Calculated properties

When trigonal Sn$_{4}$Ge$_{7}$Si (space group #156) is calculated with GFN1-xTB (tight binding) (remark: without LO-TO splitting), the top optical phonon is 291 cm-1.
When hexagonal ScZn$_{2}$Te$_{3}$H (space group #187) is calculated with PET-MAD-S 1.6 (machine-learned potential), the elastic constant C44 is 18.28 GPa.